At the DFT-r2SCAN level, C54 RuAl2 shows a one-dimensional rms displacement of Ru atoms at 298 K of 0.054 Å and a one-dimensional rms displacement of Al atoms at 298 K of 0.069 Å.

At the DFT-r2SCAN level, HfS (No. 109) shows a one-dimensional rms displacement of Hf atoms at 298 K of 0.054 Å and a one-dimensional rms displacement of S atoms at 298 K of 0.061 Å.

At the DFT-r2SCAN level, LaHO (No. 129) shows a one-dimensional rms displacement of La atoms at 298 K of 0.068 Å, a one-dimensional rms displacement of O atoms at 298 K of 0.085 Å and a one-dimensional rms displacement of H atoms at 298 K of 0.150 Å.

At the DFT-r2SCAN level, MgZr(PO4)2·4H2O (No. 2) shows a one-dimensional rms displacement of Mg atoms at 298 K of 0.096 Å, a one-dimensional rms displacement of Zr atoms at 298 K of 0.074 Å, a one-dimensional rms displacement of H atoms at 298 K of 0.204 Å, a one-dimensional rms displacement of P atoms at 298 K of 0.076 Å and a one-dimensional rms displacement of O atoms at 298 K of 0.115 Å.

At the DFT-r2SCAN level, samarium gallium garnet (Sm3Ga5O12) shows a one-dimensional rms displacement of Sm atoms at 298 K of 0.062 Å, a one-dimensional rms displacement of Ga atoms at 298 K of 0.062 Å and a one-dimensional rms displacement of O atoms at 298 K of 0.071 Å.

According to DFT-r2SCAN, Sr3Al2P4 (C2/c) has a one-dimensional rms displacement of Sr atoms at 298 K of 0.105 Å, a one-dimensional rms displacement of Al atoms at 298 K of 0.086 Å and a one-dimensional rms displacement of P atoms at 298 K of 0.090 Å.

At the DFT-r2SCAN level, Li5ReN4 (No. 59) shows a one-dimensional rms displacement of Li atoms at 298 K of 0.109 Å, a one-dimensional rms displacement of Re atoms at 298 K of 0.061 Å and a one-dimensional rms displacement of N atoms at 298 K of 0.082 Å.

At the DFT-r2SCAN level, ZrW2O8 (P213) shows a one-dimensional rms displacement of Zr atoms at 298 K of 0.083 Å, a one-dimensional rms displacement of W atoms at 298 K of 0.092 Å and a one-dimensional rms displacement of O atoms at 298 K of 0.147 Å.

According to DFT-r2SCAN, pyrochlore Er2Ru2O7 has a one-dimensional rms displacement of Er atoms at 298 K of 0.072 Å, a one-dimensional rms displacement of Ru atoms at 298 K of 0.051 Å and a one-dimensional rms displacement of O atoms at 298 K of 0.071 Å.

At the DFT-r2SCAN level, gugiaite (Ca2BeSi2O7) shows a one-dimensional rms displacement of Ca atoms at 298 K of 0.087 Å, a one-dimensional rms displacement of Be atoms at 298 K of 0.077 Å, a one-dimensional rms displacement of Si atoms at 298 K of 0.063 Å and a one-dimensional rms displacement of O atoms at 298 K of 0.086 Å.

At the r²SCAN+rVV10 level, La3AlO (No. 221) shows a one-dimensional rms displacement of La atoms at 298 K of 0.093 Å, a one-dimensional rms displacement of Al atoms at 298 K of 0.104 Å and a one-dimensional rms displacement of O atoms at 298 K of 0.085 Å.

At the DFT-r2SCAN level, Na2GeTeO6 (No. 163) shows a one-dimensional rms displacement of Na atoms at 298 K of 0.103 Å, a one-dimensional rms displacement of Ge atoms at 298 K of 0.066 Å, a one-dimensional rms displacement of Te atoms at 298 K of 0.063 Å and a one-dimensional rms displacement of O atoms at 298 K of 0.081 Å.

At the DFT-r2SCAN level, Ca6TiO8 (Fm-3m) shows a one-dimensional rms displacement of Ca atoms at 298 K of 0.074 Å, a one-dimensional rms displacement of Ti atoms at 298 K of 0.062 Å and a one-dimensional rms displacement of O atoms at 298 K of 0.074 Å.

At the r²SCAN+U level, CsNi2F6 (No. 227) shows a one-dimensional rms displacement of Cs atoms at 298 K of 0.159 Å, a one-dimensional rms displacement of Ni atoms at 298 K of 0.078 Å and a one-dimensional rms displacement of F atoms at 298 K of 0.123 Å.

At the r²SCAN+rVV10 level, BaHI (No. 129) shows a one-dimensional rms displacement of Ba atoms at 298 K of 0.112 Å, a one-dimensional rms displacement of H atoms at 298 K of 0.173 Å and a one-dimensional rms displacement of I atoms at 298 K of 0.124 Å.

According to r²SCAN+rVV10, Zn3TeSe2 (No. 9) has a one-dimensional rms displacement of Zn atoms at 298 K of 0.116 Å, a one-dimensional rms displacement of Te atoms at 298 K of 0.100 Å and a one-dimensional rms displacement of Se atoms at 298 K of 0.099 Å.

According to DFT-r2SCAN, barytocalcite BaCa(CO3)2 has a one-dimensional rms displacement of Ba atoms at 298 K of 0.099 Å, a one-dimensional rms displacement of Ca atoms at 298 K of 0.087 Å, a one-dimensional rms displacement of C atoms at 298 K of 0.093 Å and a one-dimensional rms displacement of O atoms at 298 K of 0.121 Å.

According to r²SCAN+rVV10, C10H18N2O6Zn2 (No. 14) has a one-dimensional rms displacement of N atoms at 298 K of 0.110 Å, a one-dimensional rms displacement of H atoms at 298 K of 0.180 Å, a one-dimensional rms displacement of Zn atoms at 298 K of 0.114 Å, a one-dimensional rms displacement of C atoms at 298 K of 0.123 Å and a one-dimensional rms displacement of O atoms at 298 K of 0.141 Å.

According to DFT-r2SCAN, Ag3CuF8 (No. 166) has a one-dimensional rms displacement of Ag atoms at 298 K of 0.099 Å, a one-dimensional rms displacement of Cu atoms at 298 K of 0.081 Å and a one-dimensional rms displacement of F atoms at 298 K of 0.119 Å.

According to DFT-r2SCAN, SrAuF4 (No. 140) has a one-dimensional rms displacement of Sr atoms at 298 K of 0.095 Å, a one-dimensional rms displacement of Au atoms at 298 K of 0.093 Å and a one-dimensional rms displacement of F atoms at 298 K of 0.125 Å.

At the DFT-r2SCAN level, chalcopyrite BeSiN2 (No. 122) shows a one-dimensional rms displacement of Be atoms at 298 K of 0.064 Å, a one-dimensional rms displacement of Si atoms at 298 K of 0.047 Å and a one-dimensional rms displacement of N atoms at 298 K of 0.053 Å.

At the r²SCAN+rVV10 level, CaLa2Se4 (I-42d) shows a one-dimensional rms displacement of Ca atoms at 298 K of 0.113 Å, a one-dimensional rms displacement of La atoms at 298 K of 0.088 Å and a one-dimensional rms displacement of Se atoms at 298 K of 0.092 Å.

According to DFT-r2SCAN, ZrCrSi (No. 62) has a one-dimensional rms displacement of Zr atoms at 298 K of 0.062 Å, a one-dimensional rms displacement of Cr atoms at 298 K of 0.074 Å and a one-dimensional rms displacement of Si atoms at 298 K of 0.070 Å.

According to DFT-r2SCAN, Ba2CuIrO6 (No. 87) has a one-dimensional rms displacement of Ba atoms at 298 K of 0.081 Å, a one-dimensional rms displacement of Cu atoms at 298 K of 0.082 Å, a one-dimensional rms displacement of Ir atoms at 298 K of 0.059 Å and a one-dimensional rms displacement of O atoms at 298 K of 0.095 Å.